Formula	Symmetry	System	Theory	Remark	Result
CaNiC₂	Amm2	-	DFT-r2SCAN	-	bulk elastic modulus 120 GPa
HfTiSe₄	C2/m	-	r²SCAN+rVV10	-	mass density 6.333 g/cc; ⟨dNN⟩ 2.587 Å; a 13.80 Å; unit cell dimension b 3.658 Å; lattice constant c 6.332 Å; lattice angle β of the conventional cell 117.2 °
Ca₂PdSi	Amm2	-	LDA+SOC	-	DOS near EF (about ±0.2 eV) 0.612 states/eV per atom; mean Fermi speed 3.942 10⁵ m/s
ZrReS₂Te₂	P3m1	-	r²SCAN+rVV10	-	DOS near EF (about ±0.2 eV) 0.526 states/eV per atom
CaLa2SbN	P4/mmm	-	DFT-r2SCAN	-	average volume per atom 25 Å³/atom
3R graphite (carbon)	-	-2% uniaxial strain along [11-20]	DFT (LDA)	-	lowest zone-center optical phonon frequency (negative if imaginary) 877.9 1/cm
Sc₂TiGeC	P4/mmm	-	DFT-r2SCAN	-	average volume per atom 16 Å³/atom
Bi2Cl2I3Br	P1	-	HSE06+D3(BJ)	-	average volume per atom 37 Å³/atom
Cd3HgTe4	P-43m	-	Stillinger-Weber (force field)	-	formation energy referenced to the F4̄3m phases of CdTe and HgTe 0.017 meV atom⁻¹
GeSi₅C₆	P4̄m2	on the lattice of SnSi5C6	r²SCAN+D3(BJ)	-	calculated min. direct gap 1.775 eV
NaAg₄Cl₅	I4/mmm	+0.75% uniaxial strain along [001]	r²SCAN+D4	-	elastic strain energy 0.183 meV atom⁻¹; σ (uniaxial, tension positive) 0.365 GPa
Ca2Zn2Sb2O	P63/mmc	-	AM05	-	formation energy -1.0 eV per atom
BeZnGe₂As₄	I4̄2m	-	DFT-PBEsol	-	average volume per atom 21 Å³/atom
Ga₄AlN₅	R3m	-	DFT-PBEsol	without LO-TO splitting	ω_max(Γ) 772 1/cm
CdHg₂Zn₂Se₅	I4̄m2	-	PET-OMat-S (machine-learned potential)	-	formation energy -0.5 eV per atom
Ga₃B₂As₅	Imm2	-	DFT-HSE06	-	calculated E_gap 1.2 eV